First-principles data

N12-SX gives WMn₃Te₈ [R3̄m] a calculated energy gap of 0.00 eV.
MACE-MPA-0 (machine-learned potential) predicts that Cu9In2Ge [P4/mmm] (remark: without LO-TO splitting) has a maximum zone-center phonon frequency (no LO-TO splitting) of 196 cm⁻¹.
r2SCAN gives ordered Cd₀.₂₅Hg₀.₂₅Zn₀.₅Te [Pm] (+1.2% (001) biaxial strain) a hole effective mass (harmonic mean over directions) of 0.193 m_0, a strain energy per atom of 2.165 meV atom⁻¹ and an average in-plane stress (tensile positive) of 0.947 GPa.
r2SCAN predicts that Sn₃Ge₄SeTe₆ [C2/m] has an atomic volume of 28.8 A^3/atom.
r2SCAN-L gives MnAuCoGe [F4̄3m] an atomic volume of 15.1 A^3/atom.
PBEsol gives ordered Ga₀.₃₇₅Al₀.₆₂₅As₀.₃₇₅Sb₀.₆₂₅ [R3m] a bulk modulus K of 58 GPa.
HSE06 predicts that BaGa [P-1] has a DOS within ~0.2 eV of EF of 0.480 states/eV per atom.
PBEsol predicts that Ag₂HgGeS₂Te₂ [Aem2] has an absorption edge at α = 10 μm⁻¹ of 1.160 eV, a reflectance (589 nm) of 32.96 %, a n(589 nm) of 3.234, a n(193 nm) of 1.623 and an optical constant k at λ = 193 nm of 1.945.